DFT results

Q: What does rev-vdW-DF2 give for MoO3* on Mo(111)?
A: The shortest Mo-Mo bond length at the adsorbate/surface interface is 2.47 Å, the minimum adsorbate–surface O–Mo distance is 1.96 Å and the Mo–O bond distance in the adsorbate is 1.86 Å.